Calculated properties

compound, space group, functional, calculated band gap [eV]
Pb2ZrTiO6, P4mm, revPBE, 1.7